First-principles data

- Si: silicon with 2 Si removed, in charge state −1, structure b60836: DFT (r2SCAN) energy referenced to the starting point -1.74 eV
- HfO2: polar orthorhombic HfO2 with 1 C, 1 Ti and 1 H added, and 1 Hf removed, in charge state +1, structure ef5eca: PBEsol energy referenced to the starting point 0.72 eV